{"compound": "CH₃CHC(O)CHCCHCHC* → CH₃CHC(O)CHC* + CHCHC* on Ru(0001)", "method": "harmonic transition-state theory on optB88-vdW//rev-vdW-DF2", "remark": "the same calculation in rev-vdW-DF2 missed its lab check on barriers", "decadic logarithm of the forward rate coefficient in s⁻¹ at 200 °C": 2.0, "decadic logarithm of the forward rate coefficient in s⁻¹ at 300 °C": 4.0, "decadic logarithm of the forward rate coefficient in s⁻¹ at 400 °C": 5.4, "300 °C reverse rate constant per site at unit coverages, log10(k/s⁻¹)": 5.5}
{"compound": "the reaction Al(CH3)2* + MoO2F2* → Al(CH3)2F* + MoO2F* on Mo(110)", "method": "rev-vdW-DF2", "remark": "this method puts whole depositions too far uphill; a pose with a barely broken bond is lower", "reaction energy for separately adsorbed reactants and products [eV]": -0.66}
{"compound": "appearance of O⁺ from gaseous SbOF₂ under electron impact (co-products: SbF₂ + 2 e⁻)", "method": "CCSD(T)//ωB97X-D3(BJ)", "remark": "not checked against measurements", "thermochemical threshold at 0 K [eV]": 16.68}
{"compound": "low-cristobalite SiO₂ (101) facet terminated by single silanols at 4.9/nm²", "system": "Hf atom (in Cl3H2HfO3Zr; bonded to 2 O and 3 Cl) of the adsorbed product of the step Zr-O-H* + HfCl4 → Zr-O-HfCl3* + HCl (earlier: ZrCl4 binds at O-H and loses Cl as HCl, then H2O replaces the grafted group's Cl with OH, releasing HCl (three times)), surface coverage 0.61 nm⁻²", "method": "PBEsol ΔSCF on r2SCAN+rVV10 geometries", "remark": "its lab check passed, but had no case like this; its calibration, in a metal, may not carry over; the product may have lower forms; less sure for a transition metal in a compound", "Hf 4f7/2 core-electron binding energy (CEBE) from the adsorbate-free substrate's vacuum level on a scale anchored to one measured line [eV]": 22.61}
{"compound": "gas-phase reaction Al(CH3CH(CH2)CH3)2I → Al(CH3CH(CH2)CH3)(CH3)I + CH3CHCH2", "method": "r2SCAN-D4//PBE0-D3(BJ)", "remark": "the same calculation in ωB97M-V missed its lab check on main-group barriers", "ΔH‡(298 K), single step [kJ/mol]": 126.6}
{"compound": "clean Pt(111) surface", "system": "C atom (in C9H9O3Ru; bonded to 3 H and C) of the adsorbed product of the step Ru(dmbd)(CO)3 → C9H9O3Ru* + H* (Ru(dmbd)(CO)3 dissociates at a C-H bond of one of the diene's methyls; dmbd = 2,3-dimethylbutadiene), surface coverage 0.94 nm⁻²", "method": "r2SCAN on r2SCAN+rVV10 geometries", "remark": "the program warned about the relaxation's electronic state; the product may have lower forms", "net Bader charge of the carbon atom in the ground state [e]": 0.00, "Bader charge on core-ionised C, counting the hole's positive charge [e]": -1.13, "ΔN_Bader of the adsorbate (core-hole state minus ground state, overestimates charge transfer)": 0.62}
{"compound": "amorphous In-Ga oxide (In:Ga = 2:1)", "system": "O atom (bonded to 4 In; 3.03 Å from the defect) at an O vacancy holding one H (charge +1; as H on metal; the missing O was bonded to 2 In and 1 Ga; nearest metals Ga at 1.9 Å, In at 2.0 Å, In at 2.1 Å, Ga at 3.4 Å and In at 3.6 Å)", "method": "LAK on r2SCAN geometries", "remark": "such values missed their lab check; a learned potential made the glass", "¹⁷O quadrupolar coupling constant C_Q [MHz]": 2.02}
{"compound": "an isolated pair of neutral Ir and Bi atoms", "system": "lowest electronic state found, head-on collision, by centre-of-mass energy", "method": "scalar-relativistic CCSD(T)", "remark": "not checked against measurements; lacks spin-orbit coupling, which matters here", "minimum interatomic separation R_min in a collision at 1 eV [Å]": 1.968, "minimum interatomic separation R_min in a collision at 3 eV [Å]": 1.902, "minimum interatomic separation R_min in a collision at 10 eV [Å]": 1.763, "minimum interatomic separation R_min in a collision at 30 eV [Å]": 1.573, "minimum interatomic separation R_min in a collision at 100 eV [Å]": 1.313}
{"compound": "an isolated pair of neutral Fe and Ba atoms", "system": "lowest electronic state found, spin-unrestricted", "method": "scalar-relativistic MP2", "remark": "unlike r2SCAN's", "net number of unpaired electrons at 0.4 Å": 2, "net number of unpaired electrons at 0.5 Å": 2}
{"compound": "rutile TiO2 with 2 Bi for Ti and 1 O vacancy in 16 formula units", "system": "lowest arrangement found, stress-free, space group Cm", "method": "DFT (PBEsol)", "remark": "not checked against measurements; the rutile cell can't hold a distortion that may lower it", "lowest zone-centre optical mode frequency (47-atom cell, LO–TO splitting neglected) [1/cm]": 38, "max. optical phonon freq. at Γ (47-atom cell, no NAC) [1/cm]": 838}
{"compound": "amorphous InGaZnO4 of low density (5.24 g/cm³)", "system": "O atom (bonded to 2 In, 1 Ga and 1 Zn; to 1 In, 1 Ga and 1 Zn without the defect; 2.88 Å from the defect) at interstitial H (charge -1; as H on metal; nearest metals In at 1.7 Å, Ga at 2.7 Å, Zn at 3.0 Å, Zn at 3.3 Å and Ga at 3.5 Å)", "method": "DFT (r2SCAN)", "remark": "not checked against measurements; a learned potential made the glass; usually not the lowest form at this charge; without the cell's charged background, about 0.2 eV higher per unit of positive charge; with the core hole its sign may differ", "O 1s XPS binding energy shift (initial-state approximation) referenced to the mean of all O sites in the defect-free film [eV]": 0.35, "initial-state O 1s core-level shift (CLS) from the same atom's binding energy in the pristine structure [eV]": 0.20}
{"compound": "gas-phase dissociative ionization e⁻ + Sn(acac) → Sn + acac⁺ (rearranged) + 2 e⁻", "system": "acac: acetylacetonato", "method": "r2SCAN-D4//ωB97X-D3(BJ)", "remark": "not checked against measurements; an atom's spin-orbit lowering may be too small", "thermochemical threshold at 0 K [eV]": 12.04}
{"compound": "hydrogenated a-Si containing 10 atomic percent hydrogen (represented by H₁₂Si₁₀₈)", "system": "one triplet O2 molecule, lowest-energy interstitial site of one cell, centre 2.39 Å from the nearest pristine host atom, shortest contact with the host O···H 2.43 Å", "method": "rev-vdW-DF2 on r2SCAN+rVV10 geometries", "remark": "not checked against measurements; a learned potential made the glass; the search can miss sites where the gas takes an electron or reacts; for the intact gas, which may also react with the glass", "solution energy E_sol (gas-phase reference, negative = bound) [eV]": -0.18}
{"compound": "gas-phase reaction BiH2Me → BiH2 + Me", "method": "PBE0-D3(BJ)", "remark": "not checked against measurements", "ΔH_diss(298 K) of the bond [kJ/mol]": 202.2, "molar reaction entropy Δ_rS_m at 298 K and 1 bar [J/(mol K)]": 143}
{"compound": "the gas-phase reaction Ta(OtBu)5 + H2O → Ta(OH)(OtBu)4 + tBuOH", "method": "transition-state theory on PBE0-D3(BJ)", "remark": "not checked against measurements; the saddle lies below the separated products; the reactants first form a complex; the barrier from the reactants' complex may be much higher", "log10 k_eff (s⁻¹) per molecule at 100 Pa co-reactant pressure and 200 °C": 3.7, "log10 k_eff (s⁻¹) per molecule at 100 Pa co-reactant pressure and 300 °C": 3.4, "log10 k_eff (s⁻¹) per molecule at 100 Pa co-reactant pressure and 400 °C": 3.1}
{"compound": "fluorinated α-Al2O3(0001), with 5.1 terminal F and 5.1 bridging F per nm²", "system": "surface O atom (bonded to 3 Al; 2.4 Å below the surface's top heavy atom; one of 14 alike)", "method": "HSE06 ΔSCF on r2SCAN+rVV10 geometries", "remark": "its lab check passed, but had no case like this", "O 1s core-electron binding energy (CEBE) relative to vacuum after calibration to a single measured line [eV]": 539.21, "XPS chemical shift of O 1s from the substrate component [eV]": -0.30}
{"compound": "the reaction CH3N(CH3)CHCHN(CH3)CH3* + O* → CH3N(CH3)CHCN(CH3)CH3* + OH* on Co(0001)", "method": "rev-vdW-DF2", "dTS(C-H), breaking bond [Å]": 1.50, "forming H-O bond distance at the TS [Å]": 1.24, "magnitude of the TS imaginary frequency with the slab atoms held fixed [1/cm]": 1451, "net QTAIM charge on the adsorbate in the transition state [e]": -1.13, "zero-point energy correction to the forward activation energy [eV]": -0.13}
{"compound": "isolated neutral Mg–Al atom pair", "system": "lowest state found, E(AB) − E(A) − E(B)", "method": "scalar-relativistic MP2", "remark": "not checked against measurements", "interaction energy ΔE_int at 1.4 Å [eV]": 12.51, "interaction energy ΔE_int at 1.5 Å [eV]": 9.485, "interaction energy ΔE_int at 1.6 Å [eV]": 7.149, "interaction energy ΔE_int at 1.8 Å [eV]": 3.967, "interaction energy ΔE_int at 2 Å [eV]": 2.093, "interaction energy ΔE_int at 2.2 Å [eV]": 0.798}
{"compound": "thermal atomic layer deposition of Al₃Sc on the Al/Sc-terminated Al₃Sc(111) surface using Sc(Me-amd)3 followed by Al(CH₃)₃", "system": "doses: 10 Pa for 2 s then 100 Pa for 10 s, with 5 s purges, Me-amd: N,N'-dimethylacetamidinate", "method": "a mean-field microkinetic model on optB88-vdW//rev-vdW-DF2 (worse than guessing on published processes)", "remark": "this model missed its lab check; the precursor already loosens a ligand as it lands; the model has no sink for the precursor's carbon, so any that stays limits growth; the cycles deposit an excess of the co-reactant's metal, with solid C favoured; the co-reactant alone keeps depositing its own metal", "net growth per cycle (GPC) of Al at 400 °C [atoms/nm²]": 2.0, "net growth per cycle (GPC) of Sc at 400 °C [atoms/nm²]": 0.00}
{"compound": "dissociation of SiCl₃OH* into SiCl₂OH* and Cl* on Si-terminated hexagonal MoSi₂(101̄1)", "method": "optB88-vdW//rev-vdW-DF2", "remark": "the same calculation in rev-vdW-DF2 missed its lab check", "activation barrier relative to the adsorbed reactant [eV]": 1.00, "apparent activation energy relative to the gas-phase reactant [eV]": 0.35}
{"compound": "adsorbed H₂O on Rh(111) with preadsorbed O at 11.9 atoms/nm²", "system": "slab cell with a surface area of 1.01 nm²", "method": "rev-vdW-DF2", "d_min(O–Rh), adsorbate O to surface Rh [Å]": 2.23, "O–H bond length in the adsorbate [Å]": 0.98}
{"compound": "gaseous SnH3(NMe2)⁺", "system": "doublet, cation of: (dimethylamido)trihydridotin", "method": "ωB97X-D3(BJ)", "Sn–H distance (center to ligand) [Å]": 1.686, "r(Sn-N) [Å]": 2.168, "H-Sn-H bond angle (min.) [°]": 116, "widest angle at tin between two Sn–H bonds [°]": 118, "H–Sn–N angle [°]": 100}
{"compound": "aqueous cleavage of the Sn-O bond of Sn(OH)3-OSn(OH)2CH3 (a cluster model of a tin-oxo resist) by F⁻", "system": "explicit solvation by 3 further H2O, 1 mol dm⁻³ etchant, mechanism in which the metal first coordinates the new ligand", "method": "r2SCAN-D4/SMD//B3LYP-D4", "remark": "this method missed its lab check; includes the metal's uptake of water; the metal may hold too few waters; forms with a further bridge, which can be much lower, were left out", "free energy of the pre-reaction complex with respect to the isolated reactants at 25 °C [kJ/mol]": -33.0, "Gibbs energy of activation for TS1 measured from the separated reactants (Sn-F formation and H transfer, 25 °C) [kJ/mol]": -20.5, "Gibbs free energy of the intermediate (bond intact, new non-water ligand on the metal) relative to the separated reactants at 25 °C [kJ/mol]": -79.8, "Gibbs free energy of TS2 (Sn–O bond cleavage) relative to the separated reactants at 25 °C [kJ/mol]": -30.0, "Gibbs energy ΔG of the post-reactive complex relative to the reactants at infinite separation (25 °C) [kJ/mol]": -42.6}
{"compound": "amorphous HfO₂ with 6.7 OH/nm²", "system": "methoxo(methyl)bis(methylcyclopentadienyl)hafnium adsorbed on a full inhibitor layer of acetylacetone (enol) (bound by Hacac + OH* → C5H7O2* + H2O; 3.3 per nm²), less one molecule per cell,, in-plane cell area 1.19 nm²", "method": "transition-state theory on HSE06-D3(BJ)//r2SCAN+rVV10", "remark": "not checked against measurements; one patch of a glass that a learned potential made; with estimated vibrations", "Arrhenius parameter Ea of molecular desorption at 250 °C [eV]": 0.82, "log10 of the rate coefficient for molecular desorption in s⁻¹ at 150 °C": 9.0, "log10 of the rate coefficient for molecular desorption in s⁻¹ at 250 °C": 10.9, "log10 of the rate coefficient for molecular desorption in s⁻¹ at 350 °C": 12.1}